Simulation summary

DFT (r2SCAN) predicts that Y3Te2 (Pnma) has a formation energy from the elements of -1.25 eV atom⁻¹.